Simulation summary

At the r²SCAN level, a neutral thallium vacancy in rhombohedral TlSbO3 [R-3, no. 148] (periodic cell with 30 atoms) shows an average outward movement of the atoms coordinating the defect site of 0.031 Å and a largest displacement of a host atom of 0.118 Å.
According to r2SCAN+D3(BJ)-ATM, the (100) surface of Ag2GeSSe2 [Cmc21] (12.1 Å film) has a VBM depth below vacuum of 5.63 eV.
At the HSE06 level, a substitutional aluminum impurity at the iron site (8-fold site) in hexagonal Fe5Ge3 [P6_3/mcm, no. 193] (1 in every 20 substituted) shows a density of electronic states g(E) within roughly 0.4 eV on either side of the Fermi level of 0.344 states/eV per atom, a spin polarization P close to the Fermi level of -18.25 %, a total spin moment per cell of 54.27 Bohr magnetons and a highest spin magnetic moment among all atomic sites of 3.196 Bohr magnetons.
According to HSE06, Hf4NiSn [P4/mcc] has a computed bandgap energy of 0.00 eV.
According to HISS, a (11-20)-cut slab of Cu2AgRu (thickness ~8 Å, Rh replacing the outermost Ag atoms) has a computed bandgap energy of 0.00 eV.
At the r2SCAN+rVV10 level, a neutral zinc vacancy (site 1 of 2) in rhombohedral Zn2CdMg3S6 [R3m, no. 160] (periodic cell with 48 atoms) shows a total spin moment per cell of 1.97 Bohr magnetons and a highest spin magnetic moment among all atomic sites of 0.421 Bohr magnetons.
At the HSEsol level, cubic Nb [Fd-3m, no. 227] shows a computed bandgap energy of 0.00 eV. Experiment gives Nb (Im-3m) a band gap of 0 eV (a metal, no gap).
At the HSE06 level, the (10-10) surface of MgZr6Bi2 [P-62m] (6.7 Å film) shows a density of electronic states g(E) within roughly 0.2 eV on either side of the Fermi level of 0.961 states/eV per atom.